Q: What does SevenNet-0 (machine-learned potential) give for La4SnPTe2 (P2/m)?
A: The Voigt–Reuss–Hill shear modulus is 21.84 GPa, the Hill-averaged Young's modulus is 57.95 GPa, the polycrystalline Poisson's ratio ν (Hill average) is 0.327, the longitudinal wave speed c_L in a polycrystal is 3.762 km/s, the aggregate shear-wave velocity V_S is 1.909 km/s and the θ_D from elastic constants is 198.1 K.